DFT results

Ge on Si's site next to a vacancy of Si in diamond cubic Si in Fd-3m (in the lowest form on its migration path) was studied in PBEsol (remark: a rival form or path lies close; the same calculation in r2SCAN missed its lab check), where its relaxation volume (charge 0) equals -23.2 Å³.
The gallium–lithium complex (GaZn–LiZn) in monoclinic InGaZnO₄ in P2/m (chemically ordered cations, lowest-energy relaxed structure in each charge state) was studied in r2SCAN (remark: not checked against measurements), where its relaxation volume (charge 0) equals -4.4 Å³, its slope of the formation energy with tensile biaxial strain in the (001) plane (charge 0) equals 33 meV/% and its slope of the formation energy with tensile strain under uniaxial stress along [100] (charge 0) equals 13 meV/%.
The vacancy–vacancy complex (VO–VSc) in cubic Sc₂O₃ in Ia3̄ (most stable geometry for each charge state) was studied in DD-r2SCAN (remark: not checked against measurements), where its relaxation volume (charge -3, Fermi level at the valence band top) equals 9.0 Å³, its relaxation volume (charge -3, Fermi level at the conduction band bottom) equals 5.1 Å³, its slope of the formation energy with tensile biaxial strain in the (001) plane (charge -3, Fermi level at the valence band top, minimum over orientations) equals -126 meV/%, its slope of the formation energy with tensile biaxial strain in the (001) plane (charge -3, Fermi level at the valence band top, maximum over orientations) equals -111 meV/%, its slope of the formation energy with tensile strain under uniaxial stress along [110] (charge -3, Fermi level at the valence band top, minimum over orientations) equals -83 meV/% and its slope of the formation energy with tensile strain under uniaxial stress along [110] (charge -3, Fermi level at the valence band top, maximum over orientations) equals -10 meV/%.
Within DD-r2SCAN, a manganese dopant on a hafnium site (MnHf) in monoclinic HfO₂ (most stable geometry for each charge state) (remark: not checked against measurements) is found to have a relaxation volume (charge -1, Fermi level at the valence band top) of 0.4 Å³ and a relaxation volume (charge -1, Fermi level at the conduction band bottom) of -0.8 Å³.